Simulation summary

rev-vdW-DF2//r2SCAN+rVV10 gives the reaction SiCl3* → SiCl2* + Cl* (further dissociation; following Si2Cl6 → SiCl3* + SiCl3*; the grafted Si is bonded to one Si of the surface; SiCl3 = trichlorosilyl) on bare Si(100), with buckled dimers (p(2×2)) (1.18 nm² cell) (remark: not checked against measurements; the path was followed in a higher electronic state) an E_act of 0.71 eV and a reverse activation energy of 1.14 eV. HSE06-D3(BJ)//r2SCAN+rVV10 gives the reaction SiH2I2(g) → SiH2I* + I* (dissociative adsorption; SiH2I goes to the Ge rest atom and I to the Ge adatom) at an adatom and the nearest rest atom (bare Ge and bare Ge) on clean Ge(111)-2×2 with adatoms (1.66 nm² cell) (remark: r2SCAN+rVV10 missed its lab check on barriers) an activation energy with respect to the adsorbed reactant of 0.18 eV, an apparent barrier referenced to separated reactants of -0.64 eV, a reverse activation energy of 1.32 eV and an energetic span of the reaction path (largest rise from any state to a later one) of 0.18 eV. rev-vdW-DF2//r2SCAN+rVV10 predicts that the reaction O-Cu(dmap)* + HCOOH → O-Cu(O2CH)* + Hdmap (co-reactant's ligand exchange; following O-H* + Cu(dmap)2 → O-Cu(dmap)* + Hdmap; the grafted Cu is bonded to one O and one OH of the surface; dmap = 1-dimethylamino-2-propoxo) on alpha-cristobalite SiO2 (101) surface, single silanol coverage 4.9 /nm² (periodic surface cell, 1.63 nm²) (remark: r2SCAN+rVV10 missed its lab check on barriers; a barrierless path may exist; the reference surface relaxed to a lower form) has an activation energy with respect to the adsorbed reactant of 0.15 eV and an apparent barrier referenced to separated reactants of -0.68 eV. r2SCAN+rVV10 gives the reaction Zn(CH3)2(g) → ZnCH3* + CH3* (dissociative adsorption; ZnCH3 goes to the P atom and CH3 to the In atom) at two top atoms that face each other across a trough (bare In and bare P) on clean InP(110) (1.47 nm² cell) (remark: this method missed its lab check on barriers) an activation energy with respect to the adsorbed reactant of 0.22 eV, an apparent barrier referenced to separated reactants of -0.77 eV, a reverse activation energy of 0.14 eV and an energetic span of the reaction path (largest rise from any state to a later one) of 0.22 eV. r2SCAN+rVV10 gives the reaction N-Zr(C5H5)(NMe2)2* + NH3 + NH3 → N-Zr(C5H5)(NH2)(NMe2)* + HNMe2 + NH3 (co-reactant's ligand exchange; following N-H* + ZrCp(NMe2)3 → N-Zr(C5H5)(NMe2)2* + HNMe2; the grafted Zr is bonded to one NH of the surface) on (0001) surface of β-Si3N4 covered with NH2 (6.0 nm⁻²) and NH (6.0 nm⁻²) (slab area 1.50 nm² per cell) (remark: this method missed its lab check on barriers) a ΔE‡ relative to the adsorbed reactants of 0.74 eV, an E(TS) − E(separated reactants) of 0.02 eV, a reverse energy barrier from the product state before desorption of 0.45 eV and an effective activation barrier E_eff (maximum height of any state above any preceding state, desorption included) of 0.95 eV. r2SCAN+rVV10 gives the reaction O-H* + B(NMe2)3 → O-B(NMe2)2* + HNMe2 (first ligand exchange) on hydroxylated Al2O3(0001) of the α phase, with 15.3 bridging OH groups per nm² (slab area 1.37 nm² per cell) (remark: this method missed its lab check on barriers) a ΔE‡ relative to the adsorbed reactants of 1.90 eV, an E(TS) − E(separated reactants) of 1.08 eV, a reverse energy barrier from the product state before desorption of 1.31 eV and an effective activation barrier E_eff (maximum height of any state above any preceding state, desorption included) of 1.90 eV. ωB97M-V//r2SCAN+rVV10 predicts that the ligand transfer F* + Si(CH3)4 → CH3* + SiF(CH3)3, which hands CH3 to a top Y atom (originally bonded to 3 O and 3 F) on F-terminated bixbyite Y2O3(111) (3.1 F nm⁻²) (1.94 nm^2 surface supercell) (remark: r2SCAN+rVV10 missed its lab check on barriers; the reagent may bind far more strongly at the surface's O) has a reaction barrier with respect to the adsorbed reactant of 2.92 eV and a max_(i<j) (Ej − Ei) along the reaction path, including desorption of 2.92 eV. r2SCAN+rVV10 predicts that the etch step H(g) → H (on the site's neighbour Ge), with the surface's Si-Ge parted (the first reaction of H• near the Si-Ge back bond of (*Ge)2SiCl2; once the site has reacted with 1 Cl2) on Si0.5Ge0.5(100)-(2×1), with one Cl on each dimer atom (near the site: one Ge that starts bonded to Si at 2.37, Si at 2.39, Si at 2.42 and Ge at 2.47 Å, 1.22 nm² cell) (remark: this method missed its lab check on barriers; another bond may react more easily; includes the strain of a crowded layer; one random arrangement of the alloy; semilocal DFT tends to lower or remove radicals' barriers; the saddle may be that of another motion) has a reaction barrier measured from the adsorbed initial state of 0.03 eV, a ΔE‡ measured from the separated reactants of -0.05 eV, a reverse activation energy of 1.06 eV and an overall Ea (max. rise from any state to a later state) of 0.03 eV. RPBE//r2SCAN+rVV10 gives the etch step COF2(g) → COF (on 1 P) + F (on 1 Ga) (COF2 breaking its C-F bond) on bare GaP(110) (1.25 nm² cell) (remark: not checked against measurements; the path starts from an adduct; the saddle covers only a later part of the step) a reaction barrier with respect to the adsorbed reactant of 0.09 eV, an energy of the TS referenced to the separated reactants of 0.18 eV and an effective barrier, defined as the largest rise from any state to a later state of 0.18 eV. r2SCAN on r2SCAN+rVV10 geometries predicts that the reaction Nb-O + H2S → Nb-SH + H-O of one molecule with one Nb-O bond in glassy Nb2O5 (for one 3.39 Å Nb–O bond chosen for its low-energy transition state, attacked Nb coordinated by 5 O, leaving O by 2 Nb, Nb–O–Nb angles 113° and 134° to that bond) (remark: barely checked against measurements; a learned potential made the glass; other bonds change too; probably about 0.2 eV too low, to judge by coupled cluster on molecules; the search is unsure in glasses with a metal; the attacked bond doesn't fully break; a higher saddle may lie on the way) has an activation energy Ea from the lowest-energy pre-reaction state at the bond of 0.23 eV. HSE06-D3(BJ)//r2SCAN+rVV10 predicts that the etch step (*N)(*O)2Si(OH) + H2O(g) → (*O)2Si(OH)2 + *NH (H2O breaking the Si-N back bond) on amorphous Si2N2O surface bearing 1.7 NH2 groups, 3.4 OH groups and 3.4 NH groups per square nanometer (reaction site: Si, initial bonds to O: 1.62, 1.63 and 1.63 Å, to N: 1.71 Å, bond broken: 1.71 Å, cell area: 1.18 nm²) (remark: r2SCAN+rVV10 missed its lab check on barriers; a higher saddle may lie on the way; its edge-sharing tetrahedra may be unusually reactive; one patch of a glass that a learned potential made; one site of one small amorphous model; the surface is metastable, as it has a lower form) has a reaction barrier measured from the adsorbed initial state of 1.85 eV, a ΔE‡ measured from the separated reactants of 0.90 eV and a reverse activation energy of 1.12 eV. ωB97M-V//r2SCAN+rVV10 predicts that the ligand transfer F* + AlCl(CH3)2 → CH3* + AlFCl(CH3), which hands CH3 to the added Al atom (originally bonded to 5 F; already with 1 CH3 in place of as many F) on α-AlF3 (01-12) surface with one additional AlF3 unit on it (1.92 nm^2 surface supercell) (remark: r2SCAN+rVV10 missed its lab check on barriers; a higher saddle may lie on the way; a lower path may exist; the barrier may be largely the molecule's release from another site; the saddle covers only part of the step) has a reaction barrier with respect to the adsorbed reactant of 1.65 eV, an energy of the TS referenced to the separated reactants of -0.55 eV, a transition-state energy relative to the adsorbed products of 1.97 eV and a max_(i<j) (Ej − Ei) along the reaction path, including desorption of 2.94 eV. rev-vdW-DF2//r2SCAN+rVV10 predicts that the reaction Me* + H* → CH4 (ligand's removal by adsorbed hydrogen; following CH4 → Me* + H*) on clean (111) surface of Cu (periodic surface cell, 0.88 nm²) (remark: not checked against measurements) has an E_act of 0.78 eV and an energy barrier of the reverse surface reaction, from adsorbed products of 1.54 eV. r2SCAN+rVV10 gives the etch step (*C)3CH + I(g) → (*C)3C• + HI(g) (I• taking H) on diamond(111) with a full monolayer of H on the top C atoms, one each (0.88 nm^2 surface supercell) (remark: this method missed its lab check on barriers; no saddle was found; semilocal DFT tends to lower or remove radicals' barriers; the gas has taken charge in one state, which semilocal DFT tends to put too low) a reaction barrier with respect to the adsorbed reactant of 1.75 eV. rev-vdW-DF2//r2SCAN+rVV10 predicts that the ligand transfer Cl* + BBr3 → Br* + BClBr2, which hands Br to a top Ni atom (originally bonded to 5 Cl) on NiCl2(10-14) (1.44 nm^2 surface supercell) (remark: r2SCAN+rVV10 missed its lab check on barriers; a lower path may exist; the saddle may be that of another motion) has a reaction barrier with respect to the adsorbed reactant of 1.34 eV, an energy of the TS referenced to the separated reactants of 0.53 eV, an activation energy of the reverse reaction, measured from an intermediate of 1.25 eV and a max_(i<j) (Ej − Ei) along the reaction path, including desorption of 1.34 eV. RPBE//r2SCAN+rVV10 gives the reaction F* + H* → HF(g) (recombinative desorption) at two neighbouring top atoms (C-F and C-H) on 4H-SiC(000-1) (rest of the surface covered with H) (slab area 0.98 nm² per cell) (remark: r2SCAN+rVV10 missed its lab check on barriers; a spin crossing wasn't calculated) a barrier height ΔE‡ of 2.71 eV, a reverse energy barrier from the product state before desorption of 0.46 eV and an effective activation barrier E_eff (maximum height of any state above any preceding state, desorption included) of 2.71 eV. rev-vdW-DF2//r2SCAN+rVV10 gives the reaction Me* + H* → CH4 (ligand's removal by adsorbed hydrogen; following CH4 → Me* + H*) on clean (0001) surface of Co (periodic surface cell, 0.84 nm²) (remark: not checked against measurements; a higher saddle may lie on the way) an E_act of 1.08 eV and an energy barrier of the reverse surface reaction, from adsorbed products of 1.01 eV. RPBE//r2SCAN+rVV10 predicts that the reaction Ga(C2H5)2* → GaC2H5* + H* + C2H4(g) (β-hydride elimination; the group's β H atom goes to a surface Ga atom that is three or more bonds from its site) at two bonded surface atoms (Ga-H and As-Ga(C2H5)2) on otherwise clean GaAs(110) (1.35 nm² cell) (remark: not checked against measurements) has an E_act of 1.39 eV, an energy barrier of the reverse surface reaction, from adsorbed products of 0.62 eV and a ΔE‡_overall, largest rise from any state to a subsequent one, desorption step included of 1.39 eV. r2SCAN+rVV10 gives the ligand transfer F* + HCl → Cl* + HF, which hands Cl to the added Zn atom (originally bonded to 5 F) on ZnF2(110) with a single extra ZnF2 formula unit (1.65 nm^2 surface supercell) (remark: this method missed its lab check on barriers) a reaction barrier with respect to the adsorbed reactant of 0.03 eV, an energy of the TS referenced to the separated reactants of -0.65 eV and a transition-state energy relative to the adsorbed products of 0.26 eV.